Calculated properties

VPd$_2$NiGe$_2$ (001) (P2$_1$/m) (thickness t = 21.6 Å) was studied in r2SCAN (remark: doubtful), where its vacuum work function equals 4.48 eV.
Within PBEsol, RuAl$_8$ (I4/mmm) (remark: doubtful: the cell is unstable against strain in DFT) is found to have a second-order elastic constant C$_{11}$ of 107.3 GPa, a second-order elastic constant C$_{12}$ of 125.2 GPa, a second-order elastic constant C$_{13}$ of 86.69 GPa, a second-order elastic constant C$_{33}$ of 155.1 GPa and a second-order elastic constant C$_{44}$ of 15.20 GPa.
I$_{\mathrm{i}}^{0}$ in SrCuO$_6$I (P312) (27-site supercell, all Δμ = 0 relative to the elemental phases) was studied in r2SCAN+D3(BJ)-ATM, where its energy of formation equals 2.60 eV.
Eu$_2$Co$_3$RuSi$_4$ (C222) was studied in r2SCAN, where its DOS within ~0.4 eV of E$_F$ equals 1.189 states/eV per atom, its spin polarization near the Fermi level equals 63.43 %, its Hill-averaged shear modulus G$_H$ equals 83.67 GPa, its E$_{VRH}$ equals 199.3 GPa, its Γ-point frequency of the computational cell's topmost phonon branch equals 413.8 cm-1 and its largest atomic spin magnetic moment equals 6.707 Bohr magnetons.
Within PBEsol, RbNaSe (100) (P4/nmm) (thickness t = 9.6 Å) is found to have an electron affinity of 1.85 eV.
Ta$_{\mathrm{Zr}}$ in Mg$_2$ScZrAu$_2$Ag$_2$ (P$\bar{4}$m2) (1 of 4 replaced) was studied in HSE06, where its DOS within ~0.4 eV of E$_F$ equals 0.403 states/eV per atom.
Zr$_4$Nb$_2$C$_3$N$_3$ (C2/m) was studied in r2SCAN, where its a equals 5.640 Å, its b lattice parameter equals 9.690 Å and its cell length c equals 5.621 Å.
Cu$_6$Zn (11$\bar{2}$0) (R$\bar{3}$) (thickness t = 10.1 Å) was studied in HSE06, where its calculated energy band gap equals 0.00 eV.
C substituting for O (4-fold site) in high-pressure clinoenstatite (MgSiO3) (C2/c) (1 in 24) was studied in r2SCAN, where its total magnetic moment per cell equals 2 Bohr magnetons and its largest atomic spin magnetic moment equals 0.976 Bohr magnetons.
Pt$_4$NiAu (P4/mmm) was studied in r2SCAN, where its DOS within ~0.4 eV of E$_F$ equals 0.884 states/eV per atom, its spin polarization near the Fermi level equals -17.82 % and its largest atomic spin magnetic moment equals 1.069 Bohr magnetons.
Fe substituting for Cu in Mg6Pd2Cu (P-3m1) (1 in 4) was studied in LDA, where its DOS within ~0.4 eV of E$_F$ equals 0.426 states/eV per atom, its spin polarization near the Fermi level equals -20.25 %, its total magnetic moment per cell equals 2.284 Bohr magnetons and its largest atomic spin magnetic moment equals 2.418 Bohr magnetons.
Within rVV10, V$_{\mathrm{Br}}^{0}$ (3-fold site) in Sc$_2$Br$_2$Cl (C2/m) (30-site supercell, all Δμ = 0 relative to the elemental phases) is found to have an energy of formation of 3.87 eV.